Task: estimate the r2SCAN+rVV10 result for SrSnS3 [R-3].
Answer: distance to the next valence band 0.00 eV

Task: estimate the r2SCAN meta-GGA result for Au4Ga3InLa2 [P-4m2].
Answer: width of hyperbolic range 0.00 eV and mean interband ε2 from 800 to 2500 nm 28

Task: estimate the r2SCAN meta-GGA result for IrZn11Zr [C2/m].
Answer: nearest neighbours (Zn–Zn) 2.52 Å, nearest neighbours (Ir–Zn) 2.53 Å and nearest neighbours (Zr–Zn) 3.04 Å

Task: estimate the r2SCAN+rVV10 shifted to the HSE06 gap result for Br8Ga2Ra [C2/m].
Answer: refractive index at long wavelengths 1.84, electronic permittivity 3.39, refractive index at 589 nm 1.88, birefringence at long wavelengths 0.029, birefringence at 589 nm 0.031 and Abbe number 28

Task: estimate the r2SCAN+U result for Mn2O4Ti [P4322].
Answer: elastic constant (C11) 243 GPa, elastic constant (C12) 101 GPa, elastic constant (C13) 131 GPa, elastic constant (C33) 192 GPa, elastic constant (C44) 73.9 GPa and elastic constant (C66) 37.8 GPa

Q: What does r2SCAN+rVV10 shifted to the HSE06 gap give for C22H16N2O12 [P-1]?
A: The onset of direct absorption at 1 per μm is 4.44 eV, the calculated onset above band gap is 0.19 eV, the onset of direct absorption at 10 per μm is 4.84 eV, the direct absorption at 589 nm is 0.00 per μm and the efficiency of an ideal solar cell 0.5 μm thick by direct absorption is 0.0 %.

Q: What does r2SCAN meta-GGA give for Ag5Mg2Zn5 [C2/m]?
A: The interband ε2 (0.5 eV) is 92, the interband ε2 (0.75 eV) is 56, the interband ε2 (1 eV) is 32, the interband ε2 (1.25 eV) is 19, the interband ε2 (1.5 eV) is 17 and the interband ε2 (2 eV) is 16.

Q: What does r2SCAN meta-GGA give for F6MgPdZn [P-31c]?
A: The elastic constant (C11) is 162 GPa, the elastic constant (C12) is 87.1 GPa, the elastic constant (C13) is 78.7 GPa, the elastic constant (C33) is 103 GPa, the elastic constant (C44) is 50.9 GPa and the elastic constant (C15) is 11.8 GPa.